DFT results

Within PBE0-D3(BJ)/SMD//B3LYP-D4, the aqueous cleavage of the Ga-As bond of Ga(OH)2(H2O)-AsH2 (a cluster model of GaAs) by acid hydrolysis with H3O⁺ (3 further explicit waters, etchant at 1 mol/L, hydrolysis) (remark: this method missed its lab check; the metal has fewer neighbors than in many solids, so may react far more easily than its film; the metal may hold too few waters; ωB97M-V's barriers on metals are below measured ones) is found to have a Δ‡G at 25 °C (greatest increase from the reactants or any preceding local minimum) of 62.4 kJ/mol and a log10 of the pseudo-first-order Eyring rate constant per bond in s⁻¹ at 25 °C and 1 mol/L etchant of 1.9.
the aqueous cleavage of the Si-Si bond of SiH(OSiH3)(SiH3)-SiH3 (a cluster model of silicon's native oxide) by water (pure water, 3 explicit water molecules added, associative alternative to the lowest pathway identified) was studied in ωB97M-V/C-PCM//B3LYP-D4 (remark: this method missed its lab check), where its Δ‡G at 25 °C (greatest increase from the reactants or any preceding local minimum) equals 118.4 kJ/mol.
the oxidation reaction between H2O2(aq) and the silicon-carbon bond of Si(OSiH3)3-CH3 (cluster representation of a low-permittivity organosilicate) (3 more waters included explicitly, 1 mol dm⁻³ etchant, oxidation proceeds stepwise) was studied in ωB97M-V/C-PCM//B3LYP-D4 (remark: this method missed its lab check; probably too high, as this functional overestimates saddles with a long O-O bond), where its Δ‡G at 25 °C (greatest increase from the reactants or any preceding local minimum) equals 179.5 kJ/mol and its log10 of the pseudo-first-order Eyring rate constant per bond in s⁻¹ at 25 °C and 1 mol/L etchant equals -18.7.
cleavage of the Si–C bond in Si(OSiH3)(OH)2-CH3, a molecular model of low-k organosilicate glass, by aqueous HF (explicit solvation by 3 further H2O, 1 mol dm⁻³ etchant, by an associative mechanism) was studied in DLPNO-CCSD(T)/CBS//B3LYP-D4 plus ωB97M-V/SMD solvation (remark: this method missed its lab check), where its Δ‡G at 25 °C (greatest increase from the reactants or any preceding local minimum) equals 172.4 kJ/mol and its log10 of the pseudo-first-order Eyring rate constant per bond in s⁻¹ at 25 °C and 1 mol/L etchant equals -17.4.